Simulation summary

According to r2SCAN+rVV10, magnesium gallium selenide (MgGa₂Se₄) (I4̄2m) has a mean electron mass of 0.18 electron masses. At the r2SCAN+rVV10 level, C₅H₅ClCuN₃O₂ (P2₁/c) shows a mean electron mass of 4.80 electron masses. According to r2SCAN+rVV10, Rb2CdPaSe4 (P2/m) has a mean electron mass of 34.00 electron masses. According to r2SCAN+rVV10, KSrI₂Br (Cmcm) has a mean electron mass of 0.61 electron masses. At the r2SCAN+rVV10 level, cesium thallium titanium chloride (CsTlTiCl₆) (P312) shows a mean electron mass of 19.00 electron masses. According to r2SCAN+U+rVV10, SrMn3Br8 (R-3m) has a mean electron mass of 2.10 electron masses. According to r2SCAN, rubidium magnesium hydride (Rb₄Mg₃H₁₀) (I4/mmm) has a mean electron mass of 0.71 electron masses. At the r2SCAN level, double perovskite Sr₂NdSbO₆ shows a mean electron mass of 0.58 electron masses. According to r2SCAN+U, MgMn₂(PO₄)₂ (Amm2) has a mean electron mass of 0.47 electron masses. According to r2SCAN+rVV10, rubidium thallium yttrium chloride (RbTl₂YCl₆) (R3) has a mean electron mass of 1.10 electron masses. According to r2SCAN, potassium thallium chromium oxide (KTlCr₂O₈) (P3̄) has a mean electron mass of 2.40 electron masses. According to r2SCAN+rVV10, SbF₃ (R3̄) has a mean electron mass of 1.70 electron masses.